Simulation summary

At the r2SCAN meta-GGA level, Al solute at the Σ19(116)[1-10] symmetric tilt GB in bcc Mo (substitutional at Mo site, 1.63 solute atoms/nm²) shows a minimum Al–Mo separation of 2.57 Å, an Al solute Bader net charge of 1.19 e and a change in grain boundary normal expansion with respect to the clean boundary of -0.09 Å.